DFT results

Q: What does ωB97X-D3(BJ) give for the transition state of the gas-phase reaction Zr(N(CH3)2)4 + cyclo[OSiH2OSiH2] → Zr(OSiH2OSiH2N(CH3)2)(N(CH3)2)3 (singlet path, step 2 of 2; second reactant: a molecular model of a siloxane ring of two Si; surface modeled: silica)?
A: The absolute frequency of the imaginary mode is 91 cm^-1 and the sum of Hirshfeld charges on the atoms of the first reactant is 0.20 e.

Q: What does DFT-HSE06 give for the F_O defect in amorphous InGaZnO4 (at an O site originally bonded to In at 2.06 Å, Zn at 2.16 Å, In at 2.21 Å, In at 2.24 Å, Fermi level at the conduction band minimum, against ½F2 and ½O2) (remark: a learned potential made the glass; not checked against measurements; one site in one model; includes a lasting rearrangement of the glass)?
A: The formation energy in charge state -1 is 1.77 eV.

Q: What does rev-vdW-DF2 give for the reaction Ru(Me-amd)(CO)2* → Ru(Me-amd)(CO)* + CO* on Ru(10-11) (Me-amd: N,N'-dimethylacetamidinate) (remark: this method puts whole depositions too far uphill; close to its periodic image, so may depend on the cell's size)?
A: The ΔEr (each adsorbed species calculated separately) is -0.30 eV.

Q: What does RPBE//rev-vdW-DF2 give for the surface reaction CFCO_ads → CCO_ads + F_ads on single-crystal Cu(111) (remark: not checked against measurements)?
A: The ΔEr (each adsorbed species calculated separately) is -1.52 eV.